Simulation summary

Cs2AgBaCl5 (Cmc21) was studied in r²SCAN + spin-orbit coupling, where its valence-band spin-splitting energy equals 23 meV, its k-linear spin-splitting coefficient of the valence band equals 0.31 eV Å and its conduction-band spin splitting equals 0.00 meV.

Within r²SCAN + spin-orbit coupling, Li2SrCdCl6 (C2/c) is found to have a valence-band spin-splitting energy of 0.00 meV, a k-linear spin-splitting coefficient of the valence band of 0.00 eV Å, a conduction-band spin splitting of 0.00 meV and a linear spin-splitting coefficient of the conduction band of 0.00 eV Å.

Within r²SCAN + spin-orbit coupling, orthorhombic Na₂GeBr₄ (Pbam, #55) is found to have a valence-band spin-splitting energy of 0.00 meV, a k-linear spin-splitting coefficient of the valence band of 0.00 eV Å, a conduction-band spin splitting of 0.00 meV and a linear spin-splitting coefficient of the conduction band of 0.00 eV Å.

Within r²SCAN + spin-orbit coupling, triclinic RbAu(SO₄)₂ (P1̄, #2) is found to have a valence-band spin-splitting energy of 0.00 meV, a k-linear spin-splitting coefficient of the valence band of 0.00 eV Å, a conduction-band spin splitting of 0.00 meV and a linear spin-splitting coefficient of the conduction band of 0.00 eV Å.

monoclinic C₁₅H₇N₃S₂ (P2₁/m, #11) was studied in r²SCAN + spin-orbit coupling, where its valence-band spin-splitting energy equals 0.00 meV, its k-linear spin-splitting coefficient of the valence band equals 0.00 eV Å, its conduction-band spin splitting equals 0.00 meV and its linear spin-splitting coefficient of the conduction band equals 0.00 eV Å.

monoclinic RuSbS (P2₁/c, #14) was studied in r²SCAN + spin-orbit coupling, where its valence-band spin-splitting energy equals 0.00 meV, its k-linear spin-splitting coefficient of the valence band equals 0.00 eV Å, its conduction-band spin splitting equals 0.00 meV and its linear spin-splitting coefficient of the conduction band equals 0.00 eV Å.

Within r²SCAN + spin-orbit coupling, monoclinic Cs₂RbTlI₄ (P2/m, #10) is found to have a valence-band spin-splitting energy of 0.00 meV, a k-linear spin-splitting coefficient of the valence band of 0.00 eV Å, a conduction-band spin splitting of 0.00 meV and a linear spin-splitting coefficient of the conduction band of 0.00 eV Å.

triclinic AlSeCl₇ (P1, #1) was studied in r²SCAN + spin-orbit coupling, where its valence-band spin-splitting energy equals 29 meV and its conduction-band spin splitting equals 52 meV.

Na5Ca2Al(PO4)4 (Cc) was studied in r²SCAN + spin-orbit coupling, where its valence-band spin-splitting energy equals 0.00 meV and its conduction-band spin splitting equals 0.00 meV.

AgCuTiSe3 (P21/m) was studied in r²SCAN + spin-orbit coupling, where its valence-band spin-splitting energy equals 0.00 meV, its k-linear spin-splitting coefficient of the valence band equals 0.00 eV Å, its conduction-band spin splitting equals 0.00 meV and its linear spin-splitting coefficient of the conduction band equals 0.00 eV Å.

Within r²SCAN + spin-orbit coupling, PdC4N2H6Br2 (P21/c) is found to have a valence-band spin-splitting energy of 0.00 meV, a k-linear spin-splitting coefficient of the valence band of 0.00 eV Å, a conduction-band spin splitting of 0.00 meV and a linear spin-splitting coefficient of the conduction band of 0.00 eV Å.

trigonal NaCaLaH₆ (P3, #143) was studied in r²SCAN + spin-orbit coupling, where its valence-band spin-splitting energy equals 0.00 meV and its conduction-band spin splitting equals 18 meV.

ZrSnTe4 (Cmc21) was studied in r²SCAN + spin-orbit coupling, where its valence-band spin-splitting energy equals 73 meV, its k-linear spin-splitting coefficient of the valence band equals 0.85 eV Å and its conduction-band spin splitting equals 4 meV.

Within r²SCAN + spin-orbit coupling, orthorhombic cesium zinc phosphate (CsZnPO₄) (Pnma, #62) is found to have a valence-band spin-splitting energy of 0.00 meV, a k-linear spin-splitting coefficient of the valence band of 0.00 eV Å, a conduction-band spin splitting of 0.00 meV and a linear spin-splitting coefficient of the conduction band of 0.00 eV Å.

rhombohedral Sn₂SeCl₂ (R3̄m, #166) was studied in r²SCAN + spin-orbit coupling, where its valence-band spin-splitting energy equals 0.00 meV, its k-linear spin-splitting coefficient of the valence band equals 0.00 eV Å, its conduction-band spin splitting equals 0.00 meV and its linear spin-splitting coefficient of the conduction band equals 0.00 eV Å.

orthorhombic Hg₂SiO₄ (Fddd, #70) was studied in r²SCAN + spin-orbit coupling, where its valence-band spin-splitting energy equals 0.00 meV, its k-linear spin-splitting coefficient of the valence band equals 0.00 eV Å, its conduction-band spin splitting equals 0.00 meV and its linear spin-splitting coefficient of the conduction band equals 0.00 eV Å.

orthorhombic CsRb₂CdF₅ (Immm, #71) was studied in r²SCAN + spin-orbit coupling, where its valence-band spin-splitting energy equals 0.00 meV, its k-linear spin-splitting coefficient of the valence band equals 0.00 eV Å, its conduction-band spin splitting equals 0.00 meV and its linear spin-splitting coefficient of the conduction band equals 0.00 eV Å.

orthorhombic Sr₂InAlTe₅ (Cmc2₁, #36) was studied in r²SCAN + spin-orbit coupling, where its valence-band spin-splitting energy equals 0.00 meV, its k-linear spin-splitting coefficient of the valence band equals 0.10 eV Å and its conduction-band spin splitting equals 3 meV.

monoclinic Pb₂Cd(BO₃)₂ (C2/m, #12) was studied in r²SCAN + spin-orbit coupling, where its valence-band spin-splitting energy equals 0.00 meV, its k-linear spin-splitting coefficient of the valence band equals 0.00 eV Å, its conduction-band spin splitting equals 0.00 meV and its linear spin-splitting coefficient of the conduction band equals 0.00 eV Å.

triclinic C₁₅H₁₀ClFO₃S (P1̄, #2) was studied in r²SCAN + spin-orbit coupling, where its valence-band spin-splitting energy equals 0.00 meV, its k-linear spin-splitting coefficient of the valence band equals 0.00 eV Å, its conduction-band spin splitting equals 0.00 meV and its linear spin-splitting coefficient of the conduction band equals 0.00 eV Å.

rhombohedral Li₃Mg₅PbBi₃ (R3m, #160) was studied in r²SCAN + spin-orbit coupling, where its valence-band spin-splitting energy equals 0.00 meV and its conduction-band spin splitting equals 0.00 meV.

Within r²SCAN + spin-orbit coupling, orthorhombic Ag₂TeSeS₂ (Cmc2₁, #36) is found to have a valence-band spin-splitting energy of 42 meV and a conduction-band spin splitting of 17 meV.

monoclinic C₁₂H₉Br₂O₄P (Pc, #7) was studied in r²SCAN + spin-orbit coupling, where its valence-band spin-splitting energy equals 0.00 meV, its k-linear spin-splitting coefficient of the valence band equals 0.09 eV Å and its conduction-band spin splitting equals 4 meV.

Within r²SCAN + spin-orbit coupling, orthorhombic In₂WO₆ (Pnnm, #58) is found to have a valence-band spin-splitting energy of 0.00 meV, a k-linear spin-splitting coefficient of the valence band of 0.00 eV Å, a conduction-band spin splitting of 0.00 meV and a linear spin-splitting coefficient of the conduction band of 0.00 eV Å.

MgP4 (P21/c) was studied in r²SCAN + spin-orbit coupling, where its valence-band spin-splitting energy equals 0.00 meV, its k-linear spin-splitting coefficient of the valence band equals 0.00 eV Å, its conduction-band spin splitting equals 0.00 meV and its linear spin-splitting coefficient of the conduction band equals 0.00 eV Å.

Within r²SCAN + spin-orbit coupling, orthorhombic SrSi₂O₅ (Cmce, #64) is found to have a valence-band spin-splitting energy of 0.00 meV, a k-linear spin-splitting coefficient of the valence band of 0.00 eV Å, a conduction-band spin splitting of 0.00 meV and a linear spin-splitting coefficient of the conduction band of 0.00 eV Å.

monoclinic C₁₀H₁₀K₂O₈S₂ (P2₁/c, #14) was studied in r²SCAN + spin-orbit coupling, where its valence-band spin-splitting energy equals 0.00 meV, its k-linear spin-splitting coefficient of the valence band equals 0.00 eV Å, its conduction-band spin splitting equals 0.00 meV and its linear spin-splitting coefficient of the conduction band equals 0.00 eV Å.

C19H18O3 (P-1) was studied in r²SCAN + spin-orbit coupling, where its valence-band spin-splitting energy equals 0.00 meV, its k-linear spin-splitting coefficient of the valence band equals 0.00 eV Å, its conduction-band spin splitting equals 0.00 meV and its linear spin-splitting coefficient of the conduction band equals 0.00 eV Å.

triclinic SnN₂F₄ (P1̄, #2) was studied in r²SCAN + spin-orbit coupling, where its valence-band spin-splitting energy equals 0.00 meV, its k-linear spin-splitting coefficient of the valence band equals 0.00 eV Å, its conduction-band spin splitting equals 0.00 meV and its linear spin-splitting coefficient of the conduction band equals 0.00 eV Å.

monoclinic MgZnSi₂O₆ (C2/c, #15) was studied in r²SCAN + spin-orbit coupling, where its valence-band spin-splitting energy equals 0.00 meV, its k-linear spin-splitting coefficient of the valence band equals 0.00 eV Å, its conduction-band spin splitting equals 0.00 meV and its linear spin-splitting coefficient of the conduction band equals 0.00 eV Å.

monoclinic Sn₄(C₂O₄)(PO₄)₂ (P2₁/c, #14) was studied in r²SCAN + spin-orbit coupling, where its valence-band spin-splitting energy equals 0.00 meV, its k-linear spin-splitting coefficient of the valence band equals 0.00 eV Å, its conduction-band spin splitting equals 0.00 meV and its linear spin-splitting coefficient of the conduction band equals 0.00 eV Å.

Within r²SCAN + spin-orbit coupling, Ba5SiO4Br6 (C2/c) is found to have a valence-band spin-splitting energy of 0.00 meV, a k-linear spin-splitting coefficient of the valence band of 0.00 eV Å, a conduction-band spin splitting of 0.00 meV and a linear spin-splitting coefficient of the conduction band of 0.00 eV Å.